Crystal, Space group, Case, Functional, Remark, Result
TaNbWC₃(110), #107, 4.4 Å slab, GGA-PBE, -, work function 3.66 eV
Al2NP, R3m, "(11-20) surface, 5.2 Å film", GGA-PBE, -, electron affinity 4.35 eV
ordered PbS₀.₈Te₀.₂, #12, -, HSE06, -, calculated widest gap near the Fermi level 1.014 eV; calculated gap between filled and empty levels 1.014 eV
Na3AsSe3, P213, -, PBEsol0, -, calculated widest gap near the Fermi level 3.674 eV; calculated gap between filled and empty levels 3.674 eV
InScO₃(100), #12, 11.5 Å slab, LDA, -, ionization potential 6.32 eV
O'3-NaNiO₂, #12, "substitutional nitrogen impurity at the oxygen site, x_N = 5.56%", HSE03, -, net spin moment of the cell 8 μB; largest spin moment on one atom 0.935 μB
tetrarooseveltite (BiAsO₄), -, "(001) face, 11.9 Å slab", GGA-PBE, -, mean distance to the nearest neighbour 1.852 Å; distance between the film's outermost nuclei 10.70 Å; shortest distance between two atoms 1.713 Å
Ca₂Au₂Pb(100), #127, 3.9 Å slab, PBE+D3(BJ), doubtful: it includes the strain energy of another functional's geometry, surface energy 1.07 J/m²